| formula | space group | system | functional | remark | result | experimental value |
|---|---|---|---|---|---|---|
| CdNa₂Sb₂Sr | Pmc2₁ | neutral Sb vacancy (next to 2 Cd, 6 Na and 1 Sr), 24-atom supercell, referenced to the pure elements | SevenNet-l3i5 (machine-learned potential) | - | E_f 1.30 eV | - |
| Cu₂LiNi | P4/mmm | Ga dopant on a Li site, 1/8 substitution | DFT-LDA | - | cell parameter a 3.480 angstrom; unit cell dimension c 3.505 angstrom; average distance from the dopant site to its 12 nearest neighbors 2.478 angstrom; ΔV/V (per-atom volumes) 0.792 % | - |
| ordered MoS₀.₅Te₁.₅ | P-3m1 | Nb dopant on a Mo site (next to 6 Te), 1/12 substitution | rev-vdW-DF2 | doubtful | energy of substitution -0.46 eV | - |
| α-Ga2O3 | R-3c | Pb substituting for Ga, 1 in 16 | PBE+D3(BJ) | - | computed widest band gap in the vicinity of the Fermi level 1.415 eV; computed energy gap between occupied and unoccupied states 0.000 eV | undoped Ga2O3 (α, corundum, R-3c): band gap 5.1 eV |
| β-trigermanium tetranitride | P6₃/m | (0001) facet, t_film = 6.2 Å | GGA-PBE | - | CBM depth below vacuum 5.20 eV | - |
| AlGaNP | Cm | (010) facet, t_film = 8.7 Å | GGA-PBEsol | - | E_surf 0.81 J/m^2 | - |
| CrPtTe₂ | P-3m1 | - | GGA-PBE | doubtful: it includes the strain energy of another functional's geometry | enthalpy of formation -0.09 eV/atom | - |
| tetragonal thallium monoselenide | - | (101) facet, t_film = 10.8 Å | PW91 | - | computed bandgap energy 0.68 eV | bulk TlSe (I4/mcm): band gap 0.74 eV (298 K) |
| CdHgS2 | R3m | neutral Cd vacancy, 28-atom cell | r²SCAN | - | mean outward relaxation of the nearest neighbours around the defect -0.121 angstrom; max. displacement of host atoms 0.184 angstrom | - |
| HfPtSi2 | Pmc21 | - | GGA-PBEsol | - | cell parameter a 3.082 angstrom; cell length b 6.804 angstrom; unit cell dimension c 6.116 angstrom; crystal density 11.13 g/cm³; average nearest-neighbor distance ⟨d_NN⟩ 2.541 angstrom; closest atom–atom distance 2.462 angstrom | - |
| Ag₃Fe | Pm-3m | - | GGA-PBEsol | not the ground state | crystal density 10.02 g/cm³; average nearest-neighbor distance ⟨d_NN⟩ 2.812 angstrom; cell parameter a 3.977 angstrom; avg. distance from Ag to its 12 NNs 2.812 angstrom; avg. distance from Fe to its 12 NNs 2.812 angstrom | - |
| antiperovskite ClNa₃O | - | Pb dopant on a Na site, 1/24 substitution | r²SCAN | - | cell parameter a 4.519 angstrom; average distance from the dopant site to its 2 nearest neighbors 2.362 angstrom; ΔV/V (per-atom volumes) 4.237 % | - |
| LuLaTe6 | Amm2 | sheet, 1 layer | PBE+D3(BJ) | - | average nearest-neighbor distance ⟨d_NN⟩ 3.113 angstrom; separation of the outermost nuclei along the surface normal 9.197 angstrom; cell parameter a 4.327 angstrom | - |
| ordered Si₀.₅Ge₀.₅ | P3m1 | (11-20) facet, 5.9 Å thick hydrogen-passivated film | GGA-PBEsol | - | CBM depth below vacuum 3.27 eV | - |
| beta-cobalt metal | - | (111) facet, t_film = 12.0 Å | GGA-PBEsol | - | net spin moment 1.64 μB per atom | - |
| CrMoN₂ | P6₃/mmc | - | PET-OMat-S (machine-learned potential) | without LO-TO splitting | highest Γ-point phonon frequency 612 cm^-1 | - |